Computed values

## tetragonal strontium titanate, Os at the Ti position (OsTi), charge +3, spin 1/2, about C1 symmetry, nucleus: Os with 6 O at 1.82 to 1.89 Å, part of the defect and with the most spin
HSE06 results
remark: transition-metal guests' couplings missed their lab check; much of the isotropic part may be the PAW potential's error; the PAW potential made test molecules' isotropic parts too large; some of the distortion may be the host's own; the orbital term is left out, and may be large; the isotropic part lacks core polarization; in a test radical the isotropic part was over 25% off the all-electron value
¹⁸⁹Os HFC constant a_iso: -321 MHz